Calculated properties

Task: estimate the DFT-r2SCAN result for non-crystalline Mn47Sc15Co14P24 (at.%) (remark: a learned potential made the glass).
Answer: specific heat capacity in the harmonic approximation at 100 K 0.273 J g⁻¹ K⁻¹, specific heat capacity in the harmonic approximation at 150 K 0.371 J g⁻¹ K⁻¹, specific heat capacity in the harmonic approximation at 200 K 0.424 J g⁻¹ K⁻¹, specific heat capacity in the harmonic approximation at 250 K 0.453 J g⁻¹ K⁻¹, specific heat capacity in the harmonic approximation at room temperature 0.471 J g⁻¹ K⁻¹ and specific heat capacity in the harmonic approximation at 400 K 0.490 J g⁻¹ K⁻¹